First-principles data

Q: What does PBEsol on HSE06 geometries give for As on the Al site (As_Al) in α-alumina (charge -3, spin 1/2, about C1 symmetry, nucleus: As with 2 O at 1.99 to 2.01 Å, part of the defect and with the most spin) (remark: this charge is never the stable one)?
A: The net spin on the atom (in its Voronoi cell) is 0.488 electrons.